First-principles data

Compound	Symmetry	Theory	Remark	ωLO(Γ) [cm-1]	observed
chalcopyrite ZnGeP2	-	r2SCAN+D4	the highest of several in any direction	407	-
ZrS3	P21/m	r2SCAN+rVV10	the highest of several in any direction	533	-
tetragonal YbPO4	No. 141	r2SCAN+D4	the highest of several in any direction; with HSE06's ε∞	1218	-
orthorhombic FeGdO3	No. 62	DFT (PBE)	the highest of several in any direction	528	-
orthorhombic K2SO4	No. 62	r2SCAN+D3	the highest of several in any direction	1194	-
cubic EuF2	No. 225	optB86b-vdW	the same as its TO mode, since it is a metal in this method	175	zone-centre LO phonon = 347 cm⁻¹ (fluorite, 298 K)
gurimite (V2Ba3O8)	-	revPBE	the highest of several in any direction	891	-
ilmenite-type TiMnO3	-	r2SCAN+U, with HSE06's ε∞	the highest of several in any direction	764	-
trigonal CaO2H2	No. 164	DFT (r2SCAN)	the highest of several in any direction	3816	-
wurtzite AlN	-	DFT (LDA)	the highest of several in any direction	916	zone-centre LO phonon = 888 cm⁻¹ (wurtzite, A1, zero-pressure intercept of linear pressure fit, Raman scattering)
orthorhombic NaNO2	No. 44	revPBE	the highest of several in any direction	1302	-
rutile MnF2	P42/mnm	PBE0	the highest of several in any direction	486	-